DFT results

scandium trialuminide in Pm-3m, self-supporting film (orientation (111), thickness 0.94 nm), number of atomic layers: 4, T: 300 K, transport axis: [1-21] by r2SCAN (remark: not checked against measurements) -> ballistic conductance per unit width 6.14 G₀/nm, area-specific ballistic conductance G_bal/A 0.504 ×10¹⁵ S/m², ratio of ballistic conductance per cross-sectional area to that of the bulk 0.896, conductivity ratio σ/σ_bulk assuming equal, constant relaxation times 0.435
copper in Fm-3m, self-supporting film (orientation (111), thickness 1.24 nm), number of atomic layers: 6, T: 300 K, transport axis: [1-21] by r2SCAN (remark: not checked against measurements) -> ballistic conductance per unit width 18.0 G₀/nm, area-specific ballistic conductance G_bal/A 1.13 ×10¹⁵ S/m², ratio of ballistic conductance per cross-sectional area to that of the bulk 0.999, conductivity ratio σ/σ_bulk assuming equal, constant relaxation times 0.983
TaP in I41md, free-standing 0.43 nm thick (112) film, 4 atomic layers, unlike faces with the top one Ta-terminated, 300 K, current along [11-1] by PBEsol + non-self-consistent spin-orbit coupling on rescaled r2SCAN geometries (remark: not checked against measurements; very sensitive to the Fermi level) -> width-normalized ballistic conductance at ΔE_F = -0.2 eV 3.12 G₀/nm, width-normalized ballistic conductance at ΔE_F = -0.1 eV 1.41 G₀/nm, width-normalized ballistic conductance at ΔE_F = +0.1 eV 1.37 G₀/nm, width-normalized ballistic conductance at ΔE_F = +0.2 eV 2.61 G₀/nm
AlMo₃ in Pm-3n, self-supporting film (orientation (100), thickness 0.68 nm), 5-layer slab, Al/Mo-terminated on both sides, transport along the lower-conductivity in-plane <100> direction at 300 K by RPBE on rescaled r2SCAN geometries (remark: not checked against measurements; functionals differ widely on its moments) -> ballistic conductance per unit width 5.74 G₀/nm, area-specific ballistic conductance G_bal/A 0.648 ×10¹⁵ S/m², ratio of ballistic conductance per cross-sectional area to that of the bulk 1.15, conductivity ratio σ/σ_bulk assuming equal, constant relaxation times 1.04
tantalum(III) nitride in P-6m2, self-supporting film (orientation (11-20), thickness 0.44 nm), number of atomic layers: 3, T: 300 K, transport axis: [1-100] by PBEsol on rescaled r2SCAN geometries (remark: not checked against measurements) -> ballistic conductance per unit width 3.99 G₀/nm, area-specific ballistic conductance G_bal/A 0.706 ×10¹⁵ S/m², ratio of ballistic conductance per cross-sectional area to that of the bulk 15.2, conductivity ratio σ/σ_bulk assuming equal, constant relaxation times 15.1, ratio of majority-spin to total ballistic conductance 45 %
ruthenium monoaluminide in Pm-3m, self-supporting film (orientation (111), thickness 1.81 nm), thickness 21 atomic layers, two Al-terminated surfaces, T = 300 K, I ∥ [10-1] by r2SCAN (remark: not checked against measurements) -> ballistic conductance per unit width 19.0 G₀/nm, area-specific ballistic conductance G_bal/A 0.816 ×10¹⁵ S/m², ratio of ballistic conductance per cross-sectional area to that of the bulk 0.599, conductivity ratio σ/σ_bulk assuming equal, constant relaxation times 0.363
titanium monoaluminide in P4/mmm, self-supporting film (orientation (001), thickness 1.83 nm), indices of the four-atom cell, 9 atomic layers, both faces Al-terminated, 300 K, current along [1-10] by PBEsol on rescaled r2SCAN geometries (remark: not checked against measurements) -> width-normalized ballistic conductance at ΔE_F = -0.2 eV 18.1 G₀/nm, width-normalized ballistic conductance at ΔE_F = -0.1 eV 18.2 G₀/nm, width-normalized ballistic conductance at ΔE_F = +0.1 eV 13.8 G₀/nm, width-normalized ballistic conductance at ΔE_F = +0.2 eV 12.2 G₀/nm
copper dialuminide in I4/mcm, self-supporting film (orientation (110), thickness 0.57 nm), [1-1-1] transport at 300 K, 5-atomic-layer slab with two Al-terminated surfaces, each cleaved 1.35 Å above the underlying Al layer, top side carrying an ordered O adlayer of 4.9 × 10¹⁴ atoms/cm² by PBEsol on rescaled r2SCAN geometries (remark: not checked against measurements) -> width-normalized ballistic conductance at ΔE_F = -0.2 eV 1.91 G₀/nm, width-normalized ballistic conductance at ΔE_F = -0.1 eV 2.27 G₀/nm, width-normalized ballistic conductance at ΔE_F = +0.1 eV 3.85 G₀/nm, width-normalized ballistic conductance at ΔE_F = +0.2 eV 4.55 G₀/nm
CoSi2 in Fm-3m, free-standing 1.23 nm thick (111) film, 12 atomic layers, both faces Si-terminated and cut 0.77 Å above the next Co layer, with 8.2 H atoms/nm² adsorbed in an ordered layer on the top face, 300 K, current along [10-1] by PBEsol on rescaled r2SCAN geometries (remark: not checked against measurements) -> width-normalized ballistic conductance at ΔE_F = -0.2 eV 11.4 G₀/nm, width-normalized ballistic conductance at ΔE_F = -0.1 eV 11.7 G₀/nm, width-normalized ballistic conductance at ΔE_F = +0.1 eV 10.1 G₀/nm, width-normalized ballistic conductance at ΔE_F = +0.2 eV 9.34 G₀/nm
WSi2 in I4/mmm, free-standing 1.78 nm thick (101) film, 18 atomic layers, both faces Si-terminated and cut 0.99 Å above the next W layer, 300 K, current along [1-1-1] by r2SCAN (remark: not checked against measurements) -> ballistic conductance per unit width 7.84 G₀/nm, area-specific ballistic conductance G_bal/A 0.341 ×10¹⁵ S/m², ratio of ballistic conductance per cross-sectional area to that of the bulk 2.24, conductivity ratio σ/σ_bulk assuming equal, constant relaxation times 0.994
elemental rhodium in Fm-3m, self-supporting film (orientation (111), thickness 2.2 nm), number of atomic layers: 10, T: 300 K, transport axis: [1-21] by RPBE on rescaled r2SCAN geometries (remark: not checked against measurements; functionals differ widely on its moments) -> ballistic conductance per unit width 51.1 G₀/nm, area-specific ballistic conductance G_bal/A 1.78 ×10¹⁵ S/m², ratio of ballistic conductance per cross-sectional area to that of the bulk 0.788, conductivity ratio σ/σ_bulk assuming equal, constant relaxation times 0.647
iridium in Fm-3m, self-supporting film (orientation (100), thickness 2.31 nm), number of atomic layers: 12, T: 300 K, transport axis: [011] by PBEsol on rescaled r2SCAN geometries (remark: not checked against measurements) -> width-normalized ballistic conductance at ΔE_F = -0.2 eV 47.0 G₀/nm, width-normalized ballistic conductance at ΔE_F = -0.1 eV 46.8 G₀/nm, width-normalized ballistic conductance at ΔE_F = +0.1 eV 50.8 G₀/nm, width-normalized ballistic conductance at ΔE_F = +0.2 eV 50.7 G₀/nm
niobium monoarsenide in I4₁md, self-supporting film (orientation (001), thickness 0.59 nm), asymmetric slab of 4 atomic layers, ordered F adlayer (8.3 atoms/nm²) on the Nb-terminated top surface, 300 K, transport along the higher-conductivity in-plane <100> direction by r2SCAN (remark: not checked against measurements; magnetic here, unlike the bulk, perhaps spuriously; functionals differ widely on its moments) -> ballistic conductance per unit width 2.60 G₀/nm, area-specific ballistic conductance G_bal/A 0.342 ×10¹⁵ S/m², ratio of ballistic conductance per cross-sectional area to that of the bulk 6.77, conductivity ratio σ/σ_bulk assuming equal, constant relaxation times 5.37, ratio of majority-spin to total ballistic conductance 48 %, ballistic conductance ratio G/G_clean (same crystallographic direction) 1.13
Ru in P63/mmc, free-standing 1.71 nm thick (0001) film, 8 atomic layers, with 7.9 H atoms/nm² adsorbed in an ordered layer on the top face, 300 K, current along [1-100] by RPBE on rescaled r2SCAN geometries (remark: not checked against measurements) -> ballistic conductance per unit width 31.3 G₀/nm, area-specific ballistic conductance G_bal/A 1.41 ×10¹⁵ S/m², ratio of ballistic conductance per cross-sectional area to that of the bulk 1.02, conductivity ratio σ/σ_bulk assuming equal, constant relaxation times 0.808, ballistic conductance ratio G/G_clean (same crystallographic direction) 0.954
AlIr in Pm-3m, self-supporting film (orientation (100), thickness 1.95 nm), thickness 13 atomic layers, two Al-terminated surfaces, T = 300 K, I ∥ [011] by r2SCAN (remark: not checked against measurements; the relaxation wasn't fully converged; magnetic here, unlike the bulk, perhaps spuriously) -> ballistic conductance per unit width 8.15 G₀/nm, area-specific ballistic conductance G_bal/A 0.324 ×10¹⁵ S/m², ratio of ballistic conductance per cross-sectional area to that of the bulk 1.06, conductivity ratio σ/σ_bulk assuming equal, constant relaxation times 0.996, ratio of majority-spin to total ballistic conductance 68 %
rhodium aluminide in Pm-3m, self-supporting film (orientation (100), thickness 0.45 nm), thickness 3 atomic layers, two Al-terminated surfaces, T = 300 K, I ∥ [011] by RPBE on rescaled r2SCAN geometries (remark: not checked against measurements; the relaxation wasn't fully converged; functionals differ widely on its moments) -> ballistic conductance per unit width 5.95 G₀/nm, area-specific ballistic conductance G_bal/A 1.02 ×10¹⁵ S/m², ratio of ballistic conductance per cross-sectional area to that of the bulk 2.43, conductivity ratio σ/σ_bulk assuming equal, constant relaxation times 1.72, ratio of majority-spin to total ballistic conductance 60 %
tantalum monoarsenide in I4₁md, self-supporting film (orientation (112), thickness 0.45 nm), asymmetric slab of 4 atomic layers, Ta-terminated top surface, T = 300 K, transport along [1-10] by PBEsol + non-self-consistent spin-orbit coupling on rescaled r2SCAN geometries (remark: not checked against measurements; very sensitive to the Fermi level) -> ballistic conductance per unit width 0.259 G₀/nm, area-specific ballistic conductance G_bal/A 0.0449 ×10¹⁵ S/m², ratio of ballistic conductance per cross-sectional area to that of the bulk 1.26, conductivity ratio σ/σ_bulk assuming equal, constant relaxation times 0.708
osmium in P6₃/mmc, self-supporting film (orientation (0001), thickness 3.02 nm), number of atomic layers: 14, T: 300 K, transport axis: [11-20] by RPBE on rescaled r2SCAN geometries (remark: not checked against measurements) -> ballistic conductance per unit width 48.0 G₀/nm, area-specific ballistic conductance G_bal/A 1.22 ×10¹⁵ S/m², ratio of ballistic conductance per cross-sectional area to that of the bulk 1.04, conductivity ratio σ/σ_bulk assuming equal, constant relaxation times 0.974
Al in Fm-3m, free-standing 1.38 nm thick (111) film, 6 atomic layers, 300 K, current along [10-1] by PBEsol on rescaled r2SCAN geometries (remark: not checked against measurements) -> width-normalized ballistic conductance at ΔE_F = -0.2 eV 23.4 G₀/nm, width-normalized ballistic conductance at ΔE_F = -0.1 eV 24.4 G₀/nm, width-normalized ballistic conductance at ΔE_F = +0.1 eV 23.3 G₀/nm, width-normalized ballistic conductance at ΔE_F = +0.2 eV 22.0 G₀/nm
titanium disilicide in Fddd, self-supporting film (orientation (001), thickness 1.7 nm), a < b < c, 8 atomic layers thick, T = 300 K, transport along [100] by RPBE on rescaled r2SCAN geometries (remark: not checked against measurements) -> ballistic conductance per unit width 11.8 G₀/nm, area-specific ballistic conductance G_bal/A 0.532 ×10¹⁵ S/m², ratio of ballistic conductance per cross-sectional area to that of the bulk 0.805, conductivity ratio σ/σ_bulk assuming equal, constant relaxation times 0.560
nickel disilicide in Fm-3m, self-supporting film (orientation (110), thickness 1.14 nm), number of atomic layers: 6, T: 300 K, transport axis: [001] by r2SCAN (remark: not checked against measurements) -> ballistic conductance per unit width 7.33 G₀/nm, area-specific ballistic conductance G_bal/A 0.498 ×10¹⁵ S/m², ratio of ballistic conductance per cross-sectional area to that of the bulk 0.953, conductivity ratio σ/σ_bulk assuming equal, constant relaxation times 0.852
zirconium(III) nitride in Fm-3m, self-supporting film (orientation (111), thickness 1.19 nm), thickness 9 atomic layers, two Zr-terminated surfaces, T = 300 K, I ∥ [1-21] by PBEsol on rescaled r2SCAN geometries (remark: not checked against measurements) -> ballistic conductance per unit width 9.80 G₀/nm, area-specific ballistic conductance G_bal/A 0.642 ×10¹⁵ S/m², ratio of ballistic conductance per cross-sectional area to that of the bulk 0.558, conductivity ratio σ/σ_bulk assuming equal, constant relaxation times 0.207, ratio of majority-spin to total ballistic conductance 46 %
molybdenum monophosphide in P-6m2, self-supporting film (orientation (0001), thickness 3.02 nm), thickness 19 atomic layers, two P-terminated surfaces, T = 300 K, I ∥ [1-100] by PBEsol on rescaled r2SCAN geometries (remark: not checked against measurements) -> width-normalized ballistic conductance at ΔE_F = -0.2 eV 20.5 G₀/nm, width-normalized ballistic conductance at ΔE_F = -0.1 eV 20.8 G₀/nm, width-normalized ballistic conductance at ΔE_F = +0.1 eV 23.3 G₀/nm, width-normalized ballistic conductance at ΔE_F = +0.2 eV 22.4 G₀/nm
metallic silver in Fm-3m, self-supporting film (orientation (110), thickness 1.74 nm), number of atomic layers: 12, T: 300 K, transport axis: [001] by r2SCAN (remark: not checked against measurements) -> ballistic conductance per unit width 17.4 G₀/nm, area-specific ballistic conductance G_bal/A 0.776 ×10¹⁵ S/m², ratio of ballistic conductance per cross-sectional area to that of the bulk 0.906, conductivity ratio σ/σ_bulk assuming equal, constant relaxation times 0.752
molybdenum in Im-3m, self-supporting film (orientation (100), thickness 0.47 nm), number of atomic layers: 3, T: 300 K, transport axis: [011] by PBEsol on rescaled r2SCAN geometries (remark: not checked against measurements) -> width-normalized ballistic conductance at ΔE_F = -0.2 eV 9.63 G₀/nm, width-normalized ballistic conductance at ΔE_F = -0.1 eV 9.64 G₀/nm, width-normalized ballistic conductance at ΔE_F = +0.1 eV 10.3 G₀/nm, width-normalized ballistic conductance at ΔE_F = +0.2 eV 11.3 G₀/nm
titanium trialuminide in I4/mmm, self-supporting film (orientation (112), thickness 0.69 nm), D022 structure, 3 atomic layers, 300 K, current along [11-1] by PBEsol on rescaled r2SCAN geometries (remark: not checked against measurements; functionals differ widely on its moments) -> width-normalized ballistic conductance at ΔE_F = -0.2 eV 3.86 G₀/nm, width-normalized ballistic conductance at ΔE_F = -0.1 eV 4.03 G₀/nm, width-normalized ballistic conductance at ΔE_F = +0.1 eV 4.63 G₀/nm, width-normalized ballistic conductance at ΔE_F = +0.2 eV 4.56 G₀/nm
rhodium monosilicide in P2₁3, self-supporting film (orientation (111), thickness 0.54 nm), thickness: 8 atomic layers, surfaces: nonequivalent, top termination: Rh, cut 0.81 Å above the next Si layer, temperature: 300 K, current direction: [10-1] by RPBE on rescaled r2SCAN geometries (remark: not checked against measurements) -> ballistic conductance per unit width 2.65 G₀/nm, area-specific ballistic conductance G_bal/A 0.375 ×10¹⁵ S/m², ratio of ballistic conductance per cross-sectional area to that of the bulk 3.61, conductivity ratio σ/σ_bulk assuming equal, constant relaxation times 2.28
cobalt monosilicide in P2₁3, self-supporting film (orientation (100), thickness 0.22 nm), 4-atomic-layer slab, Co/Si termination on both sides, each cleaved 0.87 Å above the next Co/Si layer, in-plane current along the less conductive <100> direction at 300 K by RPBE on rescaled r2SCAN geometries (remark: not checked against measurements; the relaxation wasn't fully converged; functionals differ widely on its moments) -> ballistic conductance per unit width 2.65 G₀/nm, area-specific ballistic conductance G_bal/A 0.921 ×10¹⁵ S/m², ratio of ballistic conductance per cross-sectional area to that of the bulk 12.2, conductivity ratio σ/σ_bulk assuming equal, constant relaxation times 39.3, ratio of majority-spin to total ballistic conductance 56 %
Mo2N in I41/amd, free-standing 0.4 nm thick (001) film, 6 atomic layers, 300 K, current along the more conductive in-plane <100> axis by r2SCAN (remark: not checked against measurements) -> ballistic conductance per unit width 4.72 G₀/nm, area-specific ballistic conductance G_bal/A 0.923 ×10¹⁵ S/m², ratio of ballistic conductance per cross-sectional area to that of the bulk 1.00, conductivity ratio σ/σ_bulk assuming equal, constant relaxation times 1.40
nickel monoaluminide in Pm-3m, self-supporting film (orientation (111), thickness 1.07 nm), 13 atomic layers thick, Al-terminated top and bottom, top side covered with 7.1 ordered O adatoms per nm², current in the [1-21] direction at 300 K by r2SCAN (remark: not checked against measurements) -> width-normalized ballistic conductance at ΔE_F = -0.2 eV 6.72 G₀/nm, width-normalized ballistic conductance at ΔE_F = -0.1 eV 7.39 G₀/nm, width-normalized ballistic conductance at ΔE_F = +0.1 eV 6.60 G₀/nm, width-normalized ballistic conductance at ΔE_F = +0.2 eV 6.79 G₀/nm
columbium in Im-3m, self-supporting film (orientation (100), thickness 1.16 nm), number of atomic layers: 7, T: 300 K, transport axis: [001] by RPBE on rescaled r2SCAN geometries (remark: not checked against measurements) -> ballistic conductance per unit width 17.3 G₀/nm, area-specific ballistic conductance G_bal/A 1.14 ×10¹⁵ S/m², ratio of ballistic conductance per cross-sectional area to that of the bulk 0.604, conductivity ratio σ/σ_bulk assuming equal, constant relaxation times 0.472
cobalt metal in P6₃/mmc, self-supporting film (orientation (0001), thickness 0.4 nm), number of atomic layers: 2, T: 300 K, transport axis: [1-100] by PBEsol (remark: not checked against measurements) -> width-normalized ballistic conductance at ΔE_F = -0.2 eV 7.14 G₀/nm, width-normalized ballistic conductance at ΔE_F = -0.1 eV 6.92 G₀/nm, width-normalized ballistic conductance at ΔE_F = +0.1 eV 6.28 G₀/nm, width-normalized ballistic conductance at ΔE_F = +0.2 eV 6.03 G₀/nm